DFT results

| compound | symmetry | system | theory | remark | result |
|---|---|---|---|---|---|
| Ge₆STe₅ | P1, No. 1 | arsenic at the tellurium position (site 4 of 5), 1 in 10 | r2SCAN+SOC | doubtful: it includes the strain energy of another functional's geometry | energy of substitution 0.48 eV |
| discandium carbide | P-3m1, No. 164 | (10-10) face, 8.5 Å film | LDA | doubtful: it includes the strain energy of another functional's geometry | surface energy per unit area 1.86 J/m² |
| ordered Mg₀.₈Zn₀.₂Cu | P4/mmm, No. 123 | (110) face, 8.7 Å film | HSEsol | - | near-Fermi-level density of states (DOS, window half-width ≈ 0.2 eV) 0.315 states/eV per atom |
| K2AgNiBr6 | R-3 | - | LDA | - | magnetic moment per atom 0.00 μB/atom |
| orthorhombic cadmium metastannate | - | (100) face, 5.6 Å film | HSEsol | - | electron affinity (EA) 4.67 eV |
| Sc2Pd3Al | P-3m1 | neutral Al-on-Pd antisite (next to 1 Al, 6 Pd and 7 Sc), 48-atom cell | HSEsol | - | near-Fermi-level density of states (DOS, window half-width ≈ 0.4 eV) 0.417 states/eV per atom |
| ZrTaCoSi2 | I-4m2 | - | r2SCAN | without LO-TO splitting | highest phonon wavenumber at q = 0 (without LO–TO splitting) 512 cm-1 |
| Al₃PdCo₂ | P4/mmm, No. 123 | neutral palladium vacancy, 24-atom cell, from the pure elements | rVV10 | - | E_f 1.69 eV |
| NbOBr2 | - | V substituting for Nb in a sheet, 1 in 8 | r2SCAN+SOC | - | electron affinity (EA) 4.73 eV |
| In₂CrSe₂S₂ | Imma, No. 74 | - | r2SCAN | - | near-Fermi-level density of states (DOS, window half-width ≈ 0.4 eV) 0.288 states/eV per atom; spin polarization around the Fermi energy 36.59 %; largest atomic spin magnetic moment 3.380 μ_B; formation energy referenced to the Imma phases of CrIn₂Se₄ and CrIn₂S₄ 1.732 meV/atom |
| CdSr₂O₃ | Immm, No. 71 | - | PBEsol | - | atomic volume 16.0 Å³/atom |
| InPdPtSc | F-43m, No. 216 | (110) face, 4.6 Å film | PBEsol | - | surface energy per unit area 1.27 J/m² |